| crystal | symmetry | system | method | remark | result |
|---|---|---|---|---|---|
| CaLa2Te3 | P-3m1 | +3.6% shear strain between [0001] and [1-100] | HSE06 hybrid DFT | without LO-TO splitting | maximum zone-center phonon frequency (no LO-TO splitting) 188 cm^-1 |
| TaNi2Cu | I4/mmm, #139 | - | DFT (PBEsol) | - | compression modulus 228 GPa |
| ordered HfSe1.5Te0.5 | Cm, #8 | - | r²SCAN-L | doubtful: it includes the strain energy of another functional's geometry | ΔEf -1.35 eV/atom |
| Mg2CdTi3Ru3Ir3 | Imm2, #44 | - | SCAN+rVV10 | - | density of states N(E) averaged over approximately EF ± 0.4 eV 0.699 states/eV per atom |